Compound & Space group & Case & Functional & Calculated Eg (direct) [eV] & expt. \\
\hline
NaCuH2O2 & C2 & - & DFT (PBEsol) & 2.270 & - \\
rhombohedral NaTlF4 & R-3m, #166 & - & GW (G₀W₀@PBE) & 5.975 & - \\
cubic LiZnP & F-43m, #216 & - & B3PW91 & 2.632 & - \\
hexagonal GeSi2C3 & P63mc, #186 & - & DFT (PBE) & 3.229 & - \\
SnSi5C6 & P3m1 & - & PBE+rVV10L & 2.298 & - \\
zinc blende SiC & - & under biaxial strain of -1% in the (111) plane & GW (G₀W₀@PBE) & 5.544 & unstrained SiC (cubic, F-43m): smallest direct gap = 6.0 eV (300 K) \\
monoclinic SnGeSi8C10 & Pm, #6 & - & GFN1-xTB (tight binding) & 2.065 & - \\
trigonal ScIn3N4 & P3m1, #156 & - & hybrid DFT (HSE06) & 1.555 & - \\
rhombohedral BiAlO3 & R3c, #161 & - & r²SCAN+rVV10 & 3.411 & - \\
orthorhombic NaLaZr2O6 & Cmmm, #65 & - & PBEsol+U & 2.947 & - \\
orthorhombic MgZnSnO4 & Imma, #74 & under biaxial strain of +2% in the (001) plane & DFT (PBEsol) & 1.444 & - \\
trigonal CdHgZn6S8 & P3m1, #156 & strained +4.5% in shear between [11-20] and [1-100] & DFT (PBEsol) & 0.742 & - \\